First-principles data

GaN, Pd$_{\mathrm{Ga}}$, charge -1, spin 1, about Cs symmetry, nucleus: Ga with 4 N at 1.95 to 1.96 Å, 5.13 Å from the atom with the most spin / HSE (remark: the isotropic part lacks core polarization) / isotropic hf interaction constant a of ⁶⁹Ga: 7.82 MHz / b(⁶⁹Ga) (axial hf term, A∥ = a + 2b): 0.77 MHz